{"compound": "NiFe2AlTe2", "space_group": "P6_3/mmc", "method": "r2SCAN", "density [g/cm³]": 6.17, "energy above competing phases [meV/atom]": 93, "cohesive energy [eV/atom]": 3.91, "states at Fermi level [per eV per atom]": 0.36}
{"compound": "Pa2BeB10", "space_group": "Cmmm", "method": "r2SCAN", "density [g/cm³]": 7.88, "energy above competing phases [meV/atom]": -3, "cohesive energy [eV/atom]": 6.52, "states at Fermi level [per eV per atom]": 0.42}
{"compound": "Ba3Hf2O7", "space_group": "I4/mmm", "method": "r2SCAN", "density [g/cm³]": 7.70, "energy above competing phases [meV/atom]": -1, "cohesive energy [eV/atom]": 6.75}
{"compound": "NaLiCa4Sb2O2", "space_group": "P-4m2", "method": "r2SCAN+rVV10", "density [g/cm³]": 3.56, "energy above competing phases [meV/atom]": 94, "cohesive energy [eV/atom]": 4.14}
{"compound": "Ba3Nb4O12", "space_group": "Im-3m", "method": "r2SCAN+rVV10", "density [g/cm³]": 6.13, "energy above competing phases [meV/atom]": 13, "cohesive energy [eV/atom]": 6.75, "states at Fermi level [per eV per atom]": 0.19}
{"compound": "Po2Te3", "space_group": "P3m1", "method": "r2SCAN+rVV10", "density [g/cm³]": 7.52, "cohesive energy [eV/atom]": 2.50}
{"compound": "SnTaTe2", "space_group": "P-6m2", "method": "r2SCAN+rVV10", "density [g/cm³]": 8.21, "energy above competing phases [meV/atom]": 113, "cohesive energy [eV/atom]": 4.43, "states at Fermi level [per eV per atom]": 0.54}
{"compound": "Tl2SiTe2Se", "space_group": "P2_1/c", "method": "r2SCAN+rVV10", "density [g/cm³]": 6.86, "energy above competing phases [meV/atom]": 12, "cohesive energy [eV/atom]": 3.22}
{"compound": "Li8Cu16GaSi7", "space_group": "Fm-3m", "method": "r2SCAN", "density [g/cm³]": 5.95, "energy above competing phases [meV/atom]": 16, "cohesive energy [eV/atom]": 3.66, "states at Fermi level [per eV per atom]": 0.23}
{"compound": "ZrWCo", "space_group": "Imma", "method": "r2SCAN", "density [g/cm³]": 11.34, "energy above competing phases [meV/atom]": 155, "cohesive energy [eV/atom]": 6.18, "states at Fermi level [per eV per atom]": 0.95}
{"compound": "La4Ge3", "space_group": "I-43d", "method": "r2SCAN", "density [g/cm³]": 6.19, "energy above competing phases [meV/atom]": -49, "cohesive energy [eV/atom]": 4.88, "states at Fermi level [per eV per atom]": 0.03}
{"compound": "NiPdSi", "space_group": "P-62m", "method": "r2SCAN", "density [g/cm³]": 8.60, "energy above competing phases [meV/atom]": 41, "cohesive energy [eV/atom]": 5.08, "states at Fermi level [per eV per atom]": 0.23}
{"compound": "K4Al4Sn19", "space_group": "I-43m", "method": "r2SCAN+rVV10", "density [g/cm³]": 4.96, "cohesive energy [eV/atom]": 3.30}
{"compound": "V2O5", "space_group": "P212121", "method": "r2SCAN+U", "density [g/cm³]": 2.97, "energy above competing phases [meV/atom]": 35, "lab value": "V2O5 (orthorhombic, Pmmn): density = 3.35 g/cm³"}
{"compound": "SmHS", "space_group": "P6_3/mmc", "method": "r2SCANh", "density [g/cm³]": 6.28, "energy above competing phases [meV/atom]": -94}
{"compound": "Rb4K2O", "space_group": "I4/mmm", "method": "r2SCAN", "density [g/cm³]": 1.69, "energy above competing phases [meV/atom]": 55, "cohesive energy [eV/atom]": 1.52}
{"compound": "ScZrB2N", "space_group": "R3m", "method": "r2SCAN", "density [g/cm³]": 5.29, "energy above competing phases [meV/atom]": 103, "cohesive energy [eV/atom]": 6.78, "states at Fermi level [per eV per atom]": 0.12}
{"compound": "Dy4Mg2HfZrO12", "space_group": "P-1", "method": "r2SCAN+rVV10", "density [g/cm³]": 8.04, "energy above competing phases [meV/atom]": 34}
{"compound": "Ni2ScIn2SnO8", "space_group": "C2/m", "method": "r2SCAN", "density [g/cm³]": 6.13, "energy above competing phases [meV/atom]": 121, "cohesive energy [eV/atom]": 5.03, "states at Fermi level [per eV per atom]": 0.17}
{"compound": "Y3N2S", "space_group": "P-3m1", "method": "r2SCAN", "density [g/cm³]": 5.43, "energy above competing phases [meV/atom]": 6, "cohesive energy [eV/atom]": 6.20, "states at Fermi level [per eV per atom]": 0.20}
{"compound": "Tl3InTe4", "space_group": "I-42m", "method": "r2SCAN+rVV10", "density [g/cm³]": 7.81, "energy above competing phases [meV/atom]": 8, "cohesive energy [eV/atom]": 2.83}
{"compound": "BaCu14O8", "space_group": "C2/c", "method": "r2SCAN+U", "density [g/cm³]": 5.86, "energy above competing phases [meV/atom]": 17}
{"compound": "ordered FeGe0.25Si0.75", "space_group": "Im-3m", "method": "PBEsol", "density [g/cm³]": 7.47, "energy above competing phases [meV/atom]": 61, "states at Fermi level [per eV per atom]": 0.20}
{"compound": "SrMg2TeO6", "space_group": "C2/m", "method": "r2SCAN", "density [g/cm³]": 4.25, "energy above competing phases [meV/atom]": 62, "cohesive energy [eV/atom]": 4.83}
{"compound": "Sc3MgNbP5", "space_group": "P63mc", "method": "r2SCAN", "density [g/cm³]": 3.71, "energy above competing phases [meV/atom]": 99, "cohesive energy [eV/atom]": 5.00, "states at Fermi level [per eV per atom]": 0.25}
{"compound": "spinel cadmium orthosilicate", "method": "r2SCAN", "density [g/cm³]": 6.41, "energy above competing phases [meV/atom]": 119, "cohesive energy [eV/atom]": 4.55}
{"compound": "PaOs2", "space_group": "C222_1", "method": "r2SCAN", "density [g/cm³]": 18.95, "energy above competing phases [meV/atom]": 13, "cohesive energy [eV/atom]": 7.85, "states at Fermi level [per eV per atom]": 1.16}
{"compound": "CaSnTe2", "space_group": "P4/nmm", "method": "r2SCAN+rVV10", "density [g/cm³]": 5.36, "energy above competing phases [meV/atom]": 19, "cohesive energy [eV/atom]": 3.76}
{"compound": "NaMoO2", "space_group": "P-1", "method": "r2SCAN", "density [g/cm³]": 5.93, "energy above competing phases [meV/atom]": 15, "cohesive energy [eV/atom]": 5.04}
{"compound": "Pb2NiWO6", "space_group": "Pnma", "method": "r2SCAN+U", "density [g/cm³]": 9.70, "energy above competing phases [meV/atom]": 27}
{"compound": "Ba15O14", "space_group": "Fmmm", "method": "optB86b-vdW", "density [g/cm³]": 5.99, "energy above competing phases [meV/atom]": 17, "states at Fermi level [per eV per atom]": 0.16}
{"compound": "LaFeF6", "space_group": "R-3", "method": "r2SCAN+U", "density [g/cm³]": 5.37, "energy above competing phases [meV/atom]": 70}